Computed values

Compound; Symmetry; Case; Theory; Calculated smallest direct gap [eV]
CCl4; Fdd2; -; DD-PBE0; 8.004
Ag3Sc3Se4Te2; C2/m; +3.38% [001]/[010] shear strain; HSEsol; 1.756
CMgN2; R-3m; -; evGW0@r2SCAN; 6.969
LaY3Hf4O14; R-3m; -0.5% biaxial strain in the (0001) plane; TPSSh; 4.625